First-principles data

SiO2 on Si(001) (model 4), Si atom (bonded to 3 Si at 2.39 to 2.44 Å; 0.0 Å from the defect's centre; 0.5 Å into the Si from the interface) at a Si dangling bond (backed by three Si, a model of the Pb1 centre) (charge -1; 0.5 Å into the Si from the interface) in a stack
functional: PBEsol ΔSCF on HSE06 geometries
remark: atoms' shifts narrowly missed their lab check; one small model of the interface; the frozen core made Si's shifts 12% too large in test molecules
BE(Si 2p) − mean BE(Si 2p inside defect-free Si): -1.16 eV
initial-state (IS) core-level shift ΔEIS of Si 2p, with the mean binding energy inside the defect-free silicon taken as zero: -1.15 eV
final-state contribution to the Si 2p core-level shift relative to the mean line inside defect-free Si: -0.01 eV